When TaSnS$_{4}$ (P3m1) is calculated with r2SCAN, the bulk modulus K is 32 GPa.
When the (110) surface of Ba3InO (Pm-3m) is calculated with RPBE, the DFT-RPBE adsorption energy E$_{ads}$ of N is 0.02 eV.